{"compound": "trigonal Pb2HgSSe2", "space_group": "No. 156", "method": "LDA", "conduction-band effective mass [m_0]": 0.11}
{"compound": "monoclinic SrCaTi2F10", "space_group": "No. 5", "method": "r²SCAN", "remark": "doubtful", "conduction-band effective mass [m_0]": 4.92}
{"compound": "tetragonal BeZnS2", "space_group": "No. 115", "method": "WC", "conduction-band effective mass [m_0]": 0.41}
{"compound": "K3AgC4N4", "space_group": "R3c", "method": "r²SCAN", "conduction-band effective mass [m_0]": 3.35}
{"compound": "Cs2AcLaSeS3", "space_group": "Pm", "method": "TM", "remark": "doubtful", "conduction-band effective mass [m_0]": 0.54}
{"compound": "monoclinic Zr2TiS3H3I3", "space_group": "No. 8", "method": "r2SCAN+D3(BJ)", "conduction-band effective mass [m_0]": 1.21}
{"compound": "monoclinic LuInO2F2", "space_group": "No. 7", "method": "GGA-PBEsol", "conduction-band effective mass [m_0]": 0.35}
{"compound": "tetragonal LiCdPO4", "space_group": "No. 82", "method": "GGA-PBEsol", "conduction-band effective mass [m_0]": 0.55}
{"compound": "monoclinic Sr2Ca2SiGeO8", "space_group": "No. 5", "method": "r2SCAN+D3(BJ)", "conduction-band effective mass [m_0]": 0.44}
{"compound": "orthorhombic CdBe2S2Se", "space_group": "No. 21", "method": "HLE17", "conduction-band effective mass [m_0]": 0.35}
{"compound": "NbRuP", "space_group": "F-43m", "method": "HSE06", "conduction-band effective mass [m_0]": 0.28}
{"compound": "cubic Ba2TiGeO6", "space_group": "No. 225", "method": "HSE06", "conduction-band effective mass [m_0]": 0.45}
{"compound": "Sc4InN5", "space_group": "I4/m", "method": "HISS+SOC", "conduction-band effective mass [m_0]": 0.45}
{"compound": "cubic Cs2MgGeCl6", "space_group": "No. 225", "method": "HSE12", "conduction-band effective mass [m_0]": 0.42}
{"compound": "triclinic InS3", "space_group": "No. 1", "method": "HSE06+D3(BJ)", "conduction-band effective mass [m_0]": 0.39}
{"compound": "InAlBP3", "space_group": "Pmn21", "method": "GGA-PBEsol", "conduction-band effective mass [m_0]": 0.36}